Computed values

Compound & Space group & Theory & Remark & Density of states within about 0.4 eV of the Fermi level [states/eV per atom] \\
\hline
Bi3In4SbSn4 & P-43m & DFT (r2SCAN) & doubtful & 0.311 \\